Calculated properties

[r2SCAN + harmonic transition-state theory] Si dangling bond back-bonded to three O atoms near the SiO2/Si(110) interface, 4.3 Å into the amorphous SiO2 from interface 2, total charge 0, reaction: Si-H + HF → Si-F + H2 (remark: one path at one site in one model; the reactants have a lower arrangement; only H's modes are counted; no tunnelling; not checked against measurements): kinetic isotope effect on the forward rate, hydrogen over deuterium (at 125 °C) = 3.6, kinetic isotope effect on the forward rate, hydrogen over deuterium (at 400 °C) = 2.4
[HSE06 on r2SCAN geometries] amorphous In-Ga-Zn oxide (In:Ga:Zn = 4:1:1), H atom (neighbours Zn at 1.60 Å (which has 3 O), In at 1.83 Å (4 O); nearest O at 2.29 and 2.50 Å) at an O vacancy with one H 2.9 Å away (charge -1; as H on metal; the missing O was bonded to 3 In and 1 Zn; the metals nearest to the vacant site are In at 1.9 Å, In at 2.1 Å, Zn at 2.2 Å, In at 2.2 Å and In at 3.6 Å) (remark: such values missed their lab check, which had only other elements; a learned potential made the glass; it may ionize in a larger cell; metals trap two of the electrons, and in HSE06 such forms are almost never as stable as charge +1): quadrupole coupling C_Q of ²H = 0.064 MHz, field-gradient asymmetry η = 0.60
[rev-vdW-DF2] subsurface interstitial O under the Si-terminated MnP-type RhSi(011) surface, axes b < a < c, the most weakly bound atom of an adsorbed layer of 5.1 O atoms/nm² (4 per cell), with the others left on the surface, most stable site up to 2.15 Å deep (remark: this method missed its lab check on pure metals; reference state: metastable, as a structure with a displaced host atom lies lower): energy relative to O on the surface = 1.16 eV
[DFT (r2SCAN)] HfZrO4 (Pc), N on O's site, on the O site with 2 Hf + 2 Zr neighbours at a mean 2.19 Å, net spin 0 μB at charge +7 and 1 μB at charge +6, in a metastable form at charge +6 (remark: it has rearranged away from the named sites; one charge is never the lowest (negative U); an unsure charge correction; a lower structure may be missing; such values missed their lab check): relaxation energy (charge +7, from the geometry of charge +6) = 1.09 eV, Huang Rhys factor (charge +7, from the geometry of charge +6) = 27, effective phonon energy (charge +7, along the +7/+6 configuration coordinate) = 34 meV, effective phonon energy (charge +6, along the +7/+6 configuration coordinate) = 32 meV
[DD-PBE0 on HSE06 geometries] α-quartz SiO2 (P3221), Pb on Si's site, charge -1, spin 1/2, about C1 symmetry: net spin on all the O atoms = 0.64 electrons, net spin on all the Pb atoms = 0.35 electrons, net spin on all the Si atoms = 0.01 electrons
[DFT (r2SCAN)] Ti5Si3 (P63/mcm), Mn5Si3-type structure, in shear on (01-10) along [2-1-10], other stresses relaxed (remark: run without spin, though a magnetic state lies lower at the highest stress): strain energy (at 1.4% shear strain) = 0.9 meV/atom, strain energy (at 3.5% shear strain) = 5.4 meV/atom, strain energy (at 7% shear strain) = 21.7 meV/atom, strain energy (at 10.5% shear strain) = 49.2 meV/atom, strain energy (at 14% shear strain) = 87.6 meV/atom, strain energy (at 17.5% shear strain) = 136.6 meV/atom
[HSE06+D3(BJ)//r2SCAN+rVV10] single W adatom on hydroxylated monoclinic HfO2(-111), with 2.3 terminal OH and 2.3 bridging OH per nm², before reaction with the surface (remark: the same calculation in r2SCAN+rVV10 missed its lab check; rests on an intact structure that is metastable against reacting with the surface): binding energy against the free atom (positive if bound) = 2.33 eV
[PBE0-D3(BJ)/SMD//B3LYP-D4] acidic Sc–O hydrolysis (cluster: Sc(OH)2(H2O)-OSc(OH)2(H2O), model for: Sc2O3, etchant: aq. H3O⁺), explicit solvation by 3 extra waters, 1 molar etchant, hydrolytic mechanism (remark: this method missed its lab check; the metal has fewer neighbors than in many solids, so may react far more easily than its film; the metal may hold too few waters; ωB97M-V's barriers on metals are below measured ones; forms with a further bridge, which can be much lower, were left out): Gibbs energy barrier at 25 °C (largest rise from the reactants or any minimum reached first) = 40.9 kJ/mol, log10 of the Eyring rate per bond in s⁻¹ (25 °C, 1 mol/L of etchant) = 5.6
[DFT (r2SCAN)] Mo_i in amorphous MgAl2O4, 0 charge state, average over supercells (remark: a learned potential made the glass; charge or spin leaves the guest in some cells; an electronic state is unsure): Bader charge of Mo (at the transition state of migration) = 0.43 e, net spin moment (at the transition state of migration) = 3 μB, distance from Mo to its nearest atom (at the transition state of migration) = 1.98 Å, strain energy of the glass (at the transition state of migration) = 5.09 eV
[rev-vdW-DF2] Mo(N(CH3)2)4 adsorbed on Mo(321) at a precoverage of 16.2 B per nm², slab cell with a surface area of 1.67 nm² (remark: includes a transfer of charge that depends on the cell, and is probably overstated): net Bader charge on the adsorbate = 0.46 e, work function change on adsorption = -1.70 eV, highest harmonic wavenumber of the adsorbate = 3044 cm-1
[HSE06-D3(BJ)//r2SCAN+rVV10] (0001) LaF3 surface, ligand transfer F* + BCl3 → Cl* + BFCl2, which hands Cl to a top La atom (originally bonded to 9 F; already with 1 Cl in place of as many F), 1.33 nm² slab cell (remark: not checked against measurements; other bonds change too): reaction energy (from the most strongly bound state found to the separated products) = 1.30 eV
[HSE06-D3(BJ)//r2SCAN+rVV10] (100) surface of β-ZrF4, ligand transfer F* + Zn(C2H5)2 → C2H5* + ZnF(C2H5), which hands C2H5 to a top Zr atom (originally bonded to 6 F), 1.54 nm² slab cell (remark: not checked against measurements): adsorption energy before reaction (negative if bound) = -0.43 eV, reaction energy (from the separated reactants to the separated products) = 0.79 eV
[harmonic transition-state theory on rev-vdW-DF2] reaction Ir(hfac)(CO)* → Ir(hfac)* + CO* on Ir(100), hfac: hexafluoroacetylacetonate (remark: this method missed its lab check on barriers; a bond is so stretched that an adsorbate may be little more than its pieces; the barrier may be far too high, as the path may not begin at the reactant's lowest pose): log10 of the forward rate constant in s⁻¹ (200 °C) = 8.1, log10 of the forward rate constant in s⁻¹ (300 °C) = 8.9, log10 of the forward rate constant in s⁻¹ (400 °C) = 9.5
[HSE06 ΔSCF] HfO2/SiO2 on Si(001), added O atom (bonded to 2 Si at 1.61 Å with an angle of 166°; 6.5 Å into the Si from the Si/SiO2 interface at the channel's upper face) at interstitial O (charge 0; 6.5 Å into the Si from the Si/SiO2 interface at the channel's upper face) in a stack (remark: atoms' shifts narrowly missed their lab check; one small model of the interface; includes this model's interface dipole): core-level O 1s binding-energy shift (relative to the mean line inside the amorphous SiO2 on the channel's upper face without the defect) = -1.59 eV
[transition-state theory on r2SCAN+rVV10] single zirconium atom on the (111) face of copper (remark: this method missed its lab check on barriers; functionals disagree on its spin; only a scale, as the barrier is under 3 kT): rate per path of hopping in the easiest direction (25 °C) = 9.1e+11 s⁻¹, rate per path of hopping in the easiest direction (100 °C) = 1e+12 s⁻¹, rate per path of hopping in the easiest direction (250 °C) = 1.1e+12 s⁻¹, rate per path of hopping in the easiest direction (400 °C) = 1.2e+12 s⁻¹
[CCSD(T)//ωB97X-D3(BJ)] gaseous ZrCl4(NH3), name: amminetetrachlorozirconium (remark: not checked against measurements): vertical ionization energy = 11.17 eV, adiabatic ionization energy = 10.11 eV, vertical electron affinity = 0.70 eV, adiabatic electron affinity = 1.23 eV, anion vertical detachment energy = 1.69 eV
[transition-state theory on PBEsol] one Sb adatom at the A step of Hf(0001), the step with a square microfacet (remark: the same calculation in r2SCAN+rVV10 missed its lab check on barriers): rate per path of hopping along the step's foot (25 °C) = 7.3e+06 s⁻¹, rate per path of hopping along the step's foot (100 °C) = 8.7e+07 s⁻¹, rate per path of hopping along the step's foot (250 °C) = 1.5e+09 s⁻¹, rate per path of hopping along the step's foot (400 °C) = 7.2e+09 s⁻¹
[harmonic transition-state theory on r2SCAN+rVV10//rev-vdW-DF2] reaction Cu(hfac)(vtms)* → Cu(hfac)* + vtms* on Al-terminated θ-CuAl2(001) precovered with 21.9 Cu per nm², 1.83 nm² cell, hfac: hexafluoroacetylacetonate, vtms: vinyltrimethylsilane, SiC5H12 (remark: the same calculation in rev-vdW-DF2 missed its lab check on clean surfaces' barriers; the surface itself rearranges; the layer rearranges into a lower form than its reference; it may split as it lands; counts from the reactant's rearranged layer; the layer is metastable; may be too fast, as any rise to the separated fragments isn't counted): log10 of the forward rate constant in s⁻¹ (200 °C) = 10.7, log10 of the forward rate constant in s⁻¹ (300 °C) = 11.0, log10 of the forward rate constant in s⁻¹ (400 °C) = 11.2
[TASK on r2SCAN geometries] MgZnO2 (Pmc21) with 12.5% of the Zn sites occupied by Sn (2.6×10²¹ cm⁻³), ordered alloy, neutral dopants in a periodic supercell, undoped r2SCAN lattice parameters, without SOC (remark: not checked against measurements; the host is distorted throughout the cell): mean energy of the Sn p level in the conduction band (above the valence band edge) = 6.16 eV, bottom of the Sn p level in the conduction band (above the valence band edge) = 5.33 eV, top of the Sn p level in the conduction band (above the valence band edge) = 8.02 eV, filling of the Sn p level in the conduction band = 0.0 %, share on Sn of the Sn p level in the conduction band = 34 %
[r2SCAN-D4/SMD//B3LYP-D4] aqueous-phase oxidation of Zn(OH)(H2O)2-SH (a model cluster for ZnS) with Br2 at the Zn-S bond, 3 extra explicit H2O, [etchant] = 1 M, multistep oxidation pathway (remark: this method missed its lab check; the change with temperature is unreliable; the metal has fewer neighbors than in many solids, so may react far more easily than its film; the metal may hold too few waters; ωB97M-V's barriers on metals are below measured ones): log10 of the Eyring rate per bond in s⁻¹ (80 °C, 1 mol/L of etchant) = 5.1
[harmonic transition-state theory on r2SCAN+rVV10//rev-vdW-DF2] MoO2Br2* dissociation to MoO2Br* + Br* on the (110) face of Si-terminated Mo3Si carrying 3.7 N(CH3)2 per nm², slab cell with a surface area of 1.35 nm² (remark: the same calculation in rev-vdW-DF2 missed its lab check on clean surfaces' barriers; the layer rearranges into a higher form than its reference, and a lower one may exist; the barrier may be too high, as the path starts above the reactants' lowest state; the search may have missed a lower arrangement of the layer; may be too fast, as any rise to the separated fragments isn't counted): log10 of the forward rate constant in s⁻¹ (200 °C) = 2.4, log10 of the forward rate constant in s⁻¹ (300 °C) = 4.2, log10 of the forward rate constant in s⁻¹ (400 °C) = 5.4
[r2SCAN-D4//ωB97X-D3(BJ)] electron-impact ionization of the gaseous pyridine adduct of ScCl3 with loss of neutral pyridine, giving ScCl3⁺ and 2 electrons, py: pyridine (remark: not checked against measurements): thermochemical threshold energy at 0 K = 12.37 eV
[PBEsol on r2SCAN geometries] ZrSi2 (Cmcm), Fe migration by the interstitial mechanism, axes c < a < b (remark: not checked against measurements): migration barrier (within the (010) plane) = 4.01 eV, upper bound on the migration barrier (in all three dimensions) = 5.35 eV, solution energy at the highest saddle (against bulk Fe) = 2.84 eV
[LAK on r2SCAN geometries] amorphous InGaZnO_x (In/Ga/Zn molar ratio 1/2/1), O atom (bonded to 2 In and 2 Ga; 3.17 Å from the defect) at interstitial H (charge -1; as H on metal; nearest metals Ga at 1.7 Å, In at 2.1 Å, Zn at 3.5 Å, Ga at 3.6 Å and Ga at 3.8 Å) (remark: such values missed their lab check; a learned potential made the glass; usually not the lowest form at this charge; includes a lasting rearrangement of the glass): quadrupole coupling C_Q of ¹⁷O = -1.72 MHz